Simulation summary

[vdW-DF] GaLa₅Se₄ [I4/m] (remark: doubtful: it includes the strain energy of another functional's geometry): formation energy = -1.8 eV atom⁻¹
[PBEsol] FeRb₃O₃ [C2/m], Ni-on-Fe substitution (NiFe), 1-in-4 replacement: substitution energy E_sub = 1.9 eV
[HSE06] Hf₂Ge [I4/mcm], Zr-on-Hf substitution (ZrHf), 1-in-16 replacement: substitution energy E_sub = -0.2 eV
[optPBE-vdW] double perovskite TiNiLa₂O₆(010) slab, t_film = 8.3 Å (remark: doubtful: it includes the strain energy of another functional's geometry): surface energy γ = 1.3 J m⁻²
[r2SCAN] A15 AlNb₃ [Pm-3n], Zn-on-Nb substitution (ZnNb), 1-in-24 replacement: unit-cell parameter a = 5.176 Å, doped-site bond distance d_avg, averaged over the 14 nearest neighbours = 3.029 Å, volumetric strain based on volume per atom = -0.425 %
[LDA] CaO2 [Immm]: atomic volume = 12 Å³ per atom
[r2SCAN] CuTiHf(110) slab [P4/nmm], t_film = 6.5 Å: average DOS within approximately ±0.2 eV of the Fermi level = 1.339 states/eV per atom
[BEEF-vdW] Rh₂PbSnBa₂Ge₄ [Amm2]: average DOS within approximately ±0.4 eV of the Fermi level = 0.463 states/eV per atom, E_mix (ref. BaSnRhGe₂ and BaPbRhGe₂, both I4mm) = -0.802 meV per atom
[PET-OMat-S+D3(BJ) (machine-learned potential)] AlGeO₃(11-20) slab [P-31m], t_film = 9.7 Å: surface energy γ = 1.6 J m⁻²
[PBEsol] Al₃Ir₂Ca₂ [C2/m]: bulk modulus = 82 GPa
[r2SCAN+rVV10] Bi₂Sb₄S₄Te₅ [Cm] (remark: doubtful: the gap is so narrow that the bands may be inverted): harmonic average of the effective mass of holes over crystal directions = 0.159 m0
[v2-sregTM] AgTlO2 [R-3m], Au substituting for Ag, 25% Au: average DOS within approximately ±0.4 eV of the Fermi level = 0.260 states/eV per atom
[r2SCAN] PbLi₂Na₂Sb₂ [R-3m] (remark: doubtful): CBM effective mass = 0.21 m0
[LDA] Ta₄Zr₃C₇ [Cm], Hf-on-Zr substitution (HfZr) (site 2 of 3), 1-in-9 replacement: average DOS within approximately ±0.4 eV of the Fermi level = 0.277 states/eV per atom
[HISS] thortveitite-type Ca₂As₂O₇(110) slab [C2/m], t_film = 16.6 Å (remark: doubtful: the cells may differ in a second way, such as a distortion that only some of them made, so their differences needn't come from the stated change): theoretical direct band gap = 6.693 eV
[r2SCAN+rVV10] CrNbS₅ [P2₁/m], two-dimensional (2D) nanosheet, 2 monolayers: work function φ = 5.2 eV